1. NaSnF₃ [R-3]: rev-vdW-DF2 net moment 0.00 μB per atom
2. MnHg8O [C2/m]: r²SCAN largest atomic moment 3.76 μB, magnetisation 0.00 T, size of the spin polarisation at Fermi level 0.0 %, lead of parallel spins over the best other order -99 meV per magnetic atom
3. Y2CrO5 [Pnma]: r2SCAN+U net moment 0.00 μB per atom
4. CaCN₂ [Pnnm]: HSE computed least direct gap 5.68 eV
5. Li2Se [F-43m]: r²SCAN density 3.10 g/cm³, energy above competing phases 218 meV/atom, cohesive energy 3.11 eV/atom [measured: Li2Se (Fm-3m): cohesive energy 3.34 eV per atom (heats of formation); Li2Se (fluorite, Fm-3m): density 2.83 g/cm³ (X-ray)]
6. Mg₃SeO₆ [R-3]: r²SCAN net moment 0.00 μB per atom
7. NaLi₂VO₄ [Pc]: r²SCAN density 2.68 g/cm³, cohesive energy 5.00 eV/atom
8. WICl [P-1]: r2SCAN+rVV10 density 6.95 g/cm³, energy above competing phases 43 meV/atom, cohesive energy 4.28 eV/atom
9. Ti5NbWAl [P4mm]: a learned potential, which relaxed it where DFT didn't volume, as a learned potential alone relaxes it 16.82 Å³ per atom, formation energy, as a learned potential alone relaxes it -0.050 eV per atom, energy above rivals, as a learned potential alone relaxes it 97 meV per atom
10. PaPo2 [P4/nmm]: r2SCAN+rVV10 density 10.85 g/cm³, cohesive energy 4.44 eV/atom, states at Fermi level 1.085 per eV per atom
11. Li₂YScO₄ [I-4m2]: r²SCAN volume 11.5 Å³ per atom
12. ThZnAs₂ [I4/mcm]: r²SCAN net moment 0.00 μB per atom
13. TiVMn [Imma]: r²SCAN largest atomic moment 2.42 μB, magnetisation 0.07 T, size of the spin polarisation at Fermi level 46 %
14. TaVH₂Se₄ [P-6m2]: r²SCAN density 6.76 g/cm³, energy above competing phases 42 meV/atom, cohesive energy 4.13 eV/atom
15. Cu2SnBr6 [Cm]: r2SCAN+rVV10 net moment 0.00 μB per atom
16. Ba₂CrF₆ [I4/mmm]: r²SCAN volume 15.5 Å³ per atom